First-principles data

Task: estimate the GGA-PBEsol result for monoclinic ZrO2 (space group P21/c) (-3% biaxial strain in the (001) plane).
Answer: mean electron effective mass 1.93 m_e

Task: estimate the GLLB-SC result for tetragonal Hf2SnBaO6 (space group P4/mmm, #123) (pressurized to 5 GPa).
Answer: mean electron effective mass 0.79 m_e

Q: What does rVV10 give for trigonal Ga4TeSeS2 (space group P3m1, #156) (remark: doubtful: the gap is so narrow that the bands may be inverted)?
A: The mean electron effective mass is 0.12 m_e.

Q: What does GGA-PBEsol give for rhombohedral Ga7Te10 (space group R32, #155) (pressurized to 8 GPa)?
A: The mean electron effective mass is 0.26 m_e.

Task: estimate the DFT-LDA result for tetragonal BAlN2 (space group P-4m2, #115) (-1.5% equibiaxial strain in (001), other strain components zero).
Answer: mean electron effective mass 0.42 m_e

Q: What does GGA-PBEsol give for rhombohedral Nb2LiNaO6 (space group R3, #146)?
A: The mean electron effective mass is 1.53 m_e.

Task: estimate the r2SCAN meta-GGA result for a sheet of Mo2S3Te (+3% biaxial strain in its plane).
Answer: mean electron effective mass 0.41 m_e

Task: estimate the PBEsol+D3 result for cubic cesium germanium bromide (space group Pm-3m, #221) (remark: doubtful: the gap is so narrow that the bands may be inverted).
Answer: mean electron effective mass 0.06 m_e

Q: What does r2SCAN meta-GGA give for monoclinic Sn2PbBaO6 (space group Cm, #8)?
A: The mean electron effective mass is 0.25 m_e.

Q: What does r²SCAN+rVV10 give for monoclinic Zr2HfO6 (space group C2, #5) (+2.4% strain along the [100] axis, no transverse cell relaxation)?
A: The mean electron effective mass is 0.63 m_e.

Q: What does GGA-PBEsol give for GaAl3As3P (space group R3m)?
A: The mean electron effective mass is 0.33 m_e.

Task: estimate the GLLB-SC result for a 2D sheet of GaAl2In3Se4Te2 (uniaxial strain of +3% parallel to the shortest primitive vector).
Answer: mean electron effective mass 0.26 m_e

Q: What does GGA-PBEsol give for kyanite (Al2SiO5) (space group P-1) (-1.5% uniaxial strain along [001])?
A: The mean electron effective mass is 0.41 m_e.

Task: estimate the r2SCAN meta-GGA result for hexagonal Ca2PH (space group P-6m2, #187) (pressurized to 6 GPa).
Answer: mean electron effective mass 1.43 m_e

Task: estimate the DFT-LDA result for rhombohedral HfGeSi4N8 (space group R3m, #160).
Answer: mean electron effective mass 0.37 m_e

Q: What does RPBE+U give for tetragonal TiZrSr2O6 (space group P4/mbm, #127) (remark: doubtful)?
A: The mean electron effective mass is 0.75 m_e.

Task: estimate the DFT-LDA result for SnGeSi2O8 (space group Imm2).
Answer: mean electron effective mass 0.32 m_e

Task: estimate the revPBE result for Mg3InAlO6 (space group R3m).
Answer: mean electron effective mass 0.37 m_e

Q: What does PBE+D3(BJ) give for monoclinic Ga2InBN4 (space group Cm, #8) (pressurized to 5 GPa)?
A: The mean electron effective mass is 0.21 m_e.

Task: estimate the DFT-LDA result for tetragonal Al2BiLaO6 (space group I-42m, #121).
Answer: mean electron effective mass 0.28 m_e

Q: What does r2SCAN meta-GGA give for a 2D sheet of germanium telluride (GeTe) (remark: doubtful)?
A: The mean electron effective mass is 0.14 m_e.

Q: What does GGA-PBE give for Al2SbBi (space group Pm) (Pm order with 44% unlike pairs)?
A: The mean electron effective mass is 0.04 m_e.

Task: estimate the PBE+D3(BJ) result for trigonal CdPbSSe (space group P3m1, #156) (keeping the PbZnSSe lattice) (remark: doubtful: the gap is so narrow that the bands may be inverted).
Answer: mean electron effective mass 0.11 m_e

Task: estimate the vdW-DF-cx result for orthorhombic KNa2S3 (space group Amm2, #38) (+0.75% uniaxial strain parallel to [100]).
Answer: mean electron effective mass 0.50 m_e

Q: What does GGA-PBEsol give for orthorhombic Tl6SiGeF14 (space group Cmmm, #65) (-1.2% isotropic strain within the (100) plane) (remark: doubtful)?
A: The mean electron effective mass is 0.48 m_e.

Task: estimate the GGA-PBE result for monoclinic PtTiS4 (space group P2/m, #10) (remark: doubtful).
Answer: mean electron effective mass 1.50 m_e

Task: estimate the GGA-PBEsol result for GeSi3O8 (space group C2) (-1.2% biaxial strain in the (001) plane).
Answer: mean electron effective mass 0.59 m_e

Task: estimate the GGA-PBEsol result for a sheet of ZrPtS2Se2.
Answer: mean electron effective mass 0.42 m_e

Q: What does DFT-LDA give for monoclinic Zn2MgO3 (space group Cm, #8) (+2% isotropic strain within the (001) plane)?
A: The mean electron effective mass is 0.21 m_e.

Task: estimate the GGA-PBEsol result for GeSiO4 (space group C2) (-1.5% uniaxial strain along [001]).
Answer: mean electron effective mass 0.63 m_e

Q: What does GGA-PBEsol give for tetragonal ordered W0.5Mo0.5O3 (space group P4cc, #103) (remark: doubtful)?
A: The mean electron effective mass is 0.25 m_e.

Q: What does vdW-DF give for hexagonal B2NP (space group P-6m2, #187) (pressurized to 4.5 GPa)?
A: The mean electron effective mass is 0.15 m_e.